Simulation summary

Q: What does DFT-r2SCAN give for SrB4S7 [Pmn21, no. 31]?
A: The position of the strongest infrared absorption band is 661 cm^-1, the absolute infrared intensity of the most intense band is 837 km/mol, the total integrated IR intensity is 4812 km/mol and the highest polar longitudinal optical phonon frequency is 783 cm^-1.

Q: What does DFT-r2SCAN give for Li3AlMo2O6(AsO4)2 [P-1, no. 2]?
A: The position of the strongest infrared absorption band is 693 cm^-1, the absolute infrared intensity of the most intense band is 3156 km/mol, the total integrated IR intensity is 17783 km/mol and the highest polar longitudinal optical phonon frequency is 1001 cm^-1.

Task: estimate the r²SCAN+U and HSE06 result for FeV3(PO4)6 [R3, no. 146].
Answer: position of the strongest infrared absorption band 886 cm^-1, absolute infrared intensity of the most intense band 11752 km/mol, total integrated IR intensity 74029 km/mol and highest polar longitudinal optical phonon frequency 1255 cm^-1

Q: What does DFT-r2SCAN give for SrZn2F6 [C2/m, no. 12]?
A: The position of the strongest infrared absorption band is 270 cm^-1, the absolute infrared intensity of the most intense band is 421 km/mol, the total integrated IR intensity is 1910 km/mol and the highest polar longitudinal optical phonon frequency is 487 cm^-1.

Task: estimate the r²SCAN+U and HSE06 result for SrMgCoF6 [P-31c].
Answer: position of the strongest infrared absorption band 381 cm^-1, absolute infrared intensity of the most intense band 868 km/mol, total integrated IR intensity 2050 km/mol and highest polar longitudinal optical phonon frequency 535 cm^-1

Q: What does DFT-r2SCAN give for diopside (CaMgSi2O6) [C2/c, no. 15]?
A: The position of the strongest infrared absorption band is 861 cm^-1, the absolute infrared intensity of the most intense band is 1066 km/mol, the total integrated IR intensity is 6940 km/mol and the highest polar longitudinal optical phonon frequency is 1136 cm^-1.

Task: estimate the r²SCAN+rVV10 and r²SCAN result for WMoTeSe3 [P-6m2].
Answer: position of the strongest infrared absorption band 242 cm^-1, absolute infrared intensity of the most intense band 138 km/mol, total integrated IR intensity 228 km/mol and highest polar longitudinal optical phonon frequency 350 cm^-1

Task: estimate the r²SCAN+U and HSE06 result for FeSnWO6 [C2/c, no. 15].
Answer: position of the strongest infrared absorption band 572 cm^-1, absolute infrared intensity of the most intense band 1899 km/mol, total integrated IR intensity 10684 km/mol and highest polar longitudinal optical phonon frequency 833 cm^-1

Q: What does r²SCAN+U and HSE06 give for BaMnGaF7 [C2/c]?
A: The position of the strongest infrared absorption band is 516 cm^-1, the absolute infrared intensity of the most intense band is 192 km/mol, the total integrated IR intensity is 2345 km/mol and the highest polar longitudinal optical phonon frequency is 567 cm^-1.

Task: estimate the DFT-r2SCAN result for Cu2GeO3 [Cc].
Answer: position of the strongest infrared absorption band 697 cm^-1, absolute infrared intensity of the most intense band 385 km/mol, total integrated IR intensity 2516 km/mol and highest polar longitudinal optical phonon frequency 789 cm^-1

Q: What does DFT-r2SCAN give for KVOF4 [P21/c]?
A: The position of the strongest infrared absorption band is 599 cm^-1, the absolute infrared intensity of the most intense band is 401 km/mol, the total integrated IR intensity is 2045 km/mol and the highest polar longitudinal optical phonon frequency is 1100 cm^-1.

Task: estimate the DFT-r2SCAN result for CaY4S7 [Cm, no. 8].
Answer: position of the strongest infrared absorption band 217 cm^-1, absolute infrared intensity of the most intense band 1061 km/mol, total integrated IR intensity 6771 km/mol and highest polar longitudinal optical phonon frequency 363 cm^-1

Q: What does r²SCAN+U+rVV10 and HSE06 give for CrOBr [Pmmn, no. 59]?
A: The position of the strongest infrared absorption band is 520 cm^-1, the absolute infrared intensity of the most intense band is 804 km/mol, the total integrated IR intensity is 1559 km/mol and the highest polar longitudinal optical phonon frequency is 679 cm^-1.

Task: estimate the r²SCAN and HSE06 result for Cs2Cu3ZrF12 [R-3m, no. 166].
Answer: position of the strongest infrared absorption band 494 cm^-1, absolute infrared intensity of the most intense band 1338 km/mol, total integrated IR intensity 4257 km/mol and highest polar longitudinal optical phonon frequency 603 cm^-1

Q: What does DFT-r2SCAN give for Zn3BeSe4 [P-43m, no. 215]?
A: The position of the strongest infrared absorption band is 446 cm^-1, the absolute infrared intensity of the most intense band is 1155 km/mol, the total integrated IR intensity is 2110 km/mol and the highest polar longitudinal optical phonon frequency is 469 cm^-1.

Task: estimate the r²SCAN+rVV10 and r²SCAN result for C6H15NO8 [P21, no. 4].
Answer: position of the strongest infrared absorption band 1947 cm^-1, absolute infrared intensity of the most intense band 3551 km/mol, total integrated IR intensity 25766 km/mol and highest polar longitudinal optical phonon frequency 3433 cm^-1

Task: estimate the r²SCAN+U and HSE06 result for Ba2ZrVO6 [I4/mmm].
Answer: position of the strongest infrared absorption band 190 cm^-1, absolute infrared intensity of the most intense band 6246 km/mol, total integrated IR intensity 16592 km/mol and highest polar longitudinal optical phonon frequency 744 cm^-1

Task: estimate the r²SCAN+rVV10 and r²SCAN result for PdSb2F12 [P-1, no. 2].
Answer: position of the strongest infrared absorption band 487 cm^-1, absolute infrared intensity of the most intense band 508 km/mol, total integrated IR intensity 2895 km/mol and highest polar longitudinal optical phonon frequency 718 cm^-1

Q: What does DFT-r2SCAN give for Y2SiO5 [Pnma, no. 62]?
A: The position of the strongest infrared absorption band is 289 cm^-1, the absolute infrared intensity of the most intense band is 1152 km/mol, the total integrated IR intensity is 6964 km/mol and the highest polar longitudinal optical phonon frequency is 1016 cm^-1.

Task: estimate the DFT-r2SCAN result for AgAlGeO4 [I-4, no. 82].
Answer: position of the strongest infrared absorption band 848 cm^-1, absolute infrared intensity of the most intense band 1319 km/mol, total integrated IR intensity 3919 km/mol and highest polar longitudinal optical phonon frequency 924 cm^-1

Task: estimate the r²SCAN+rVV10 and r²SCAN result for C4H7N8NaO3 [P-1, no. 2].
Answer: position of the strongest infrared absorption band 2909 cm^-1, absolute infrared intensity of the most intense band 3108 km/mol, total integrated IR intensity 16102 km/mol and highest polar longitudinal optical phonon frequency 3771 cm^-1

Q: What does r²SCAN+rVV10 and r²SCAN give for C3H11NO7P2Zn [P-1, no. 2]?
A: The position of the strongest infrared absorption band is 2134 cm^-1, the absolute infrared intensity of the most intense band is 5555 km/mol, the total integrated IR intensity is 19652 km/mol and the highest polar longitudinal optical phonon frequency is 3252 cm^-1.

Q: What does DFT-r2SCAN give for BiHP4O12 [P-1, no. 2]?
A: The position of the strongest infrared absorption band is 1021 cm^-1, the absolute infrared intensity of the most intense band is 2039 km/mol, the total integrated IR intensity is 17185 km/mol and the highest polar longitudinal optical phonon frequency is 3340 cm^-1.

Task: estimate the DFT-r2SCAN result for SrAl12O19 [P63mc].
Answer: position of the strongest infrared absorption band 626 cm^-1, absolute infrared intensity of the most intense band 3376 km/mol, total integrated IR intensity 24961 km/mol and highest polar longitudinal optical phonon frequency 914 cm^-1

Task: estimate the DFT-r2SCAN result for La2Ag2O2TeS [P4mm, no. 99].
Answer: position of the strongest infrared absorption band 284 cm^-1, absolute infrared intensity of the most intense band 2723 km/mol, total integrated IR intensity 5825 km/mol and highest polar longitudinal optical phonon frequency 518 cm^-1

Q: What does DFT-r2SCAN give for triclinic Mg2B2O5?
A: The position of the strongest infrared absorption band is 1418 cm^-1, the absolute infrared intensity of the most intense band is 1681 km/mol, the total integrated IR intensity is 6832 km/mol and the highest polar longitudinal optical phonon frequency is 1571 cm^-1.

Q: What does DFT-r2SCAN give for BaSrMg2F8 [I-4, no. 82]?
A: The position of the strongest infrared absorption band is 513 cm^-1, the absolute infrared intensity of the most intense band is 741 km/mol, the total integrated IR intensity is 2846 km/mol and the highest polar longitudinal optical phonon frequency is 599 cm^-1.

Task: estimate the r²SCAN+rVV10 and HSE06 result for MnS6F2 [C2/m, no. 12].
Answer: position of the strongest infrared absorption band 232 cm^-1, absolute infrared intensity of the most intense band 467 km/mol, total integrated IR intensity 1332 km/mol and highest polar longitudinal optical phonon frequency 473 cm^-1

Task: estimate the r²SCAN+U and HSE06 result for Ca2CoWO6 [R3].
Answer: position of the strongest infrared absorption band 350 cm^-1, absolute infrared intensity of the most intense band 3587 km/mol, total integrated IR intensity 10634 km/mol and highest polar longitudinal optical phonon frequency 835 cm^-1

Q: What does r²SCAN+U and HSE06 give for SrNi2(PO4)2 [P-1, no. 2]?
A: The position of the strongest infrared absorption band is 1042 cm^-1, the absolute infrared intensity of the most intense band is 993 km/mol, the total integrated IR intensity is 7960 km/mol and the highest polar longitudinal optical phonon frequency is 1169 cm^-1.

Q: What does DFT-r2SCAN give for BiGa2Al(BO3)4 [C2, no. 5]?
A: The position of the strongest infrared absorption band is 1223 cm^-1, the absolute infrared intensity of the most intense band is 2423 km/mol, the total integrated IR intensity is 18875 km/mol and the highest polar longitudinal optical phonon frequency is 1441 cm^-1.

Q: What does DFT-r2SCAN give for Bi2InO4F [C2/m]?
A: The position of the strongest infrared absorption band is 291 cm^-1, the absolute infrared intensity of the most intense band is 1563 km/mol, the total integrated IR intensity is 6836 km/mol and the highest polar longitudinal optical phonon frequency is 542 cm^-1.